Simulation summary

Compound & Space group & System & Functional & Remark & Mean electron mass [m_e] \\
\hline
Sc$_3$YSe$_3$S$_3$ & R3, no. 146 & - & DFT-r2SCAN & - & 1.19 \\
Ag$_2$B$_2$SSe$_3$ & C2, no. 5 & C2 configuration, 33% heteroatomic pairs & DFT-r2SCAN & - & 0.32 \\
HfSn$_2$SSe$_5$ & P3m1, no. 156 & - & DFT (LDA) & - & 0.38 \\
Li6Sr4TaNbN8 & C2 & - & DFT-r2SCAN & - & 0.64 \\
C46H26Br6N8O12 & P-1 & at 1 GPa & SOGGA & doubtful & 5.57 \\
C$_8$H$_{14}$O$_4$ & P1, no. 1 & - & r2SCAN+D3(BJ) & doubtful & 6.42 \\
Hf3ZrO8 & R-3m & - & LAK & - & 1.42 \\
C$_4$H$_{21}$NO$_6$ & P2$_1$/m, no. 11 & P = 1 GPa & TASK & - & 0.89 \\